Calculated properties

Compound & Space group & Case & Method & Remark & Result \\
\hline
RuCu2Al6 & P-3m1, no. 164 & - & DFT-LDA & doubtful & density of states within about 0.2 eV of the Fermi level 0.386 states/eV per atom \\
Sc4CNSe2 & P2/m, no. 10 & - & GGA-PBEsol & - & volume 15.3 Å³/atom \\
SnGe7SeTe7 & P1 & neutral Te vacancy (site 2 of 7), 32-atom cell & GGA-PBEsol & doubtful: a label or description may not fit the structure that was computed & mean outward shift of the defect site's first shell of neighbours -0.571 Å \\
Ca3Au9Sn2 (010) & C2/m, no. 12 & 10.4 Å film & HSE & - & work function 4.48 eV \\